CO2 [P42/mnm] / GW (G₀W₀@r2SCAN) / computed band-gap energy: 10.80 eV
cubic TlBiF6 [Fm-3m], -2.4% [001] uniaxial strain / hybrid DFT (HSE06) / effective mass of electrons: 0.42 m0
tetragonal Sn2TeO5 [P-421c] / DFT-LDA / effective mass of electrons: 2.95 m0
Mg4Pb4Te3SSe4 [P1] / hybrid DFT (HSE06) / computed band-gap energy: 1.13 eV